Computed values

Crystal; Case; Functional; Result
antifluorite dipotassium selenide; structure relaxed with r2SCAN+rVV10; DD-r²SCANH with spin-orbit coupling; theoretical band gap 4.2 eV
ScMn2 Laves phase; -; DFT (LDA); net spin moment 0.0 Bohr magnetons per atom